At the PBEsol level, the band of the O-H stretch of weakly hydrogen-bonded OH bonded to Si (one mode per cell) at the reacting site after the step O-SiMe3* + Sn(NMe2)4 → O-Sn(NMe2)3* + SiMe3(NMe2) (earlier: SiMe3(NMe2) binds at O-H and loses NMe2 as HNMe2) on α-cristobalite SiO2(101) with 4.9 single silanols per nm² (1.6 nm² cell) (remark: such values missed their lab check in r2SCAN+rVV10; the product may have lower forms) shows a harmonic wavenumber of 3498 cm^-1.
At the PBEsol level, the band of the antisymmetric stretch of H bonded to Ge and Si (one mode per cell) at the reacting site after the step Ge2H6(g) → Ge2H5* + H* (at the two atoms of one dimer (bare Ge and bare Ge)) on clean Si(001)-(2×1) surface (2.4 nm² supercell) (remark: the product may have lower forms) shows a harmonic wavenumber of 1629 cm^-1.
At the rev-vdW-DF2 level, the band of the antisymmetric N-C stretch of CH3 bonded to N (mixed with the bend of OH bonded to two Al; rock of CH3 bonded to N; one mode per cell) at the reacting site before the step O-H* + O-SiMe2(NMe2)* → (O)2SiMe2* + HNMe2 (earlier: SiMe2(NMe2)2 binds at O-H and loses NMe2 as HNMe2) on hydroxylated α-Al2O3(0001), with 15.3 bridging OH per nm² (1.4 nm² cell) (remark: such values missed their lab check in r2SCAN+rVV10) shows a harmonic wavenumber of 1174 cm^-1.
According to r2SCAN, B on Ga's site next to interstitial N in wurtzite GaN (P63mc) (charge +2, Cs symmetry, local vibrational mode: the 2nd highest of 11) has a harmonic wavenumber of 1120 cm^-1 and a harmonic local-mode frequency with boron-10 substituted for the defect's boron-11 atom of 1157 cm^-1.
According to PBEsol at r2SCAN's lattice, F_Te in zinc-blende CdTe (F4̄3m, No. 216) (charge +1, C2v symmetry, local vibrational mode: the highest of 2, an asymmetric Cd-F-Cd stretch) has a harmonic frequency calculated in the 64-atom host supercell with one k-point of 325 cm^-1.
According to r2SCAN+rVV10, a gain peak (mostly the symmetric C-H stretch of CH3 bonded to In; the lower in wavenumber of 2 such) in the infrared difference spectrum (after less before, reacting groups only, field normal to the surface, 20 cm-1 line width) of the step O-H* + InMe3 → O-InMe2* + CH4 on hydroxylated (1̄11)-oriented monoclinic HfO₂ surface with 2.3 × 10¹⁴ terminal and 2.3 × 10¹⁴ bridging OH per cm² (1.3 nm² supercell) (remark: such values missed their lab check in r2SCAN+rVV10; noisy force constants; the product may have lower forms) has a harmonic wavenumber of 2998 cm^-1.
At the rev-vdW-DF2 level, the band of the bend of OH bonded to Hf and In (the lower in wavenumber of 2 such; one mode per cell) at the reacting site before the step O-HfCl3* + H2O → O-HfCl2(OH)* + HCl (earlier: HfCl4 binds at O-H and loses Cl as HCl) on a-InGaZnO₄ (6.9 OH/nm²) (1.2 nm² supercell) (remark: such values missed their lab check in r2SCAN+rVV10; one small patch, and a learned potential made the glass; other bonds also changed, which the equation doesn't show) shows a harmonic wavenumber of 979 cm^-1.
According to PBEsol, the band of the bend of OH bonded to Si (9 modes per cell) at the reacting site before the step O-H* + MoO2Cl2 → O-MoO2Cl* + HCl on 4H-SiC(0001), with one OH on each top Si atom (1.0 nm² cell) (remark: an idealized termination) has a harmonic vibrational frequency (intensity-weighted average) of 1042 cm^-1.
At the rev-vdW-DF2 level, the band of the scissor of NH2 bonded to Al (the lower in wavenumber of 2 such; 2 modes per cell) at the reacting site after the step N-H* + N-Hf(NH2)3* → (N)2Hf(NH2)2* + NH3 (earlier: HfCl4 binds at N-H and loses Cl as HCl, then NH3 replaces the grafted group's Cl with NH2, releasing HCl (three times)) on AlN(101̄0) passivated with one NH₂ group on every outermost Al and one H atom on every outermost N (0.9 nm² supercell) (remark: the product may have lower forms) shows a harmonic vibrational frequency (intensity-weighted average) of 1463 cm^-1.
According to r2SCAN+rVV10, the band of the rock of NH2 bonded to Si (3 modes per cell) at the reacting site before the step N-H* + Si(nPr)(OMe)3 → N-Si(nPr)(OMe)2* + MeOH on β-Si₃N₄(0001) functionalized with NH₂ at 6.0/nm² and NH at 6.0/nm² (1.5 nm² supercell) (remark: such values missed their lab check in r2SCAN+rVV10) has a harmonic vibrational frequency (intensity-weighted average) of 875 cm^-1 and an ω_harm (D in place of H) of 697 cm^-1.
According to RPBE at r2SCAN's lattice, a nearest-neighbor Hᵢ–Si_Y pair in bixbyite Y₂O₃ (charge +2, C1 symmetry, local vibrational mode: the 2nd highest of 7, a bend or wag of H across its bond to O) has a harmonic wavenumber of 946 cm^-1.
According to PBEsol at r2SCAN's lattice, a nearest-neighbor Zn_In–Si_In pair in bixbyite In₂O₃ (Ia3̄, No. 206) (charge 0, C1 symmetry, local vibrational mode: the 3rd highest of 4 found about its light atoms) (remark: its lab check passed, but had no case like this; the structure may be metastable in r2SCAN) has a harmonic wavenumber of 703 cm^-1.
At the PBEsol level, the band of the symmetric N-H stretch of NH2 bonded to Mo and N (one mode per cell) at the reacting site after the step N2H4 → NHNH2* + H* (N2H4 dissociates at a bond to H) on bare Mo(110) (1.1 nm² cell) (remark: such values missed their lab check in r2SCAN+rVV10; the product may have lower forms) shows a harmonic wavenumber of 3252 cm^-1.